Compound  Case  Theory  Remark  Surface-normal component of the infrared intensity per cell [km/mol]
Si(001)-2×1 with adsorbed H on all spectator sites  band of the rock of SiH2 bonded to C and Cl (mixed with the antisymmetric Si-C stretch of C bonded to four Si; skeletal bend at Si bonded to C, Cl and two Si; one mode per cell) at the reacting site after the step SiH2Cl2(g) → SiH2Cl* + Cl* (at the two atoms of one dimer (bare Si and bare C)), 2.4 nm² cell  GGA-PBEsol  not checked against measurements; the product may have lower forms  0.1